DFT results

cubic FeS2 by DFT (r2SCAN) → ε_s 18.5; vs measured: static permittivity = 26.31 (infrared reflectivity oscillator fit)
chalcopyrite-type ZnGeP2 by DFT-PBE → ε_s 14.1; vs measured: static permittivity = 11.48 (chalcopyrite)
BaTe4O9 in C2/c by RPBE → ε_s 20.1; vs measured: BaTe4O9 (phase not stated): static permittivity = 17.5 (ceramic, microwave frequency (GHz))
cubic Sc2O3 in Ia-3 by r2SCANh → ε_s 14.7; vs measured: static permittivity = 14 (bixbyite)